* InPt2Zr2Sb (space group I-42d): r²SCAN formation energy -1.11 eV/atom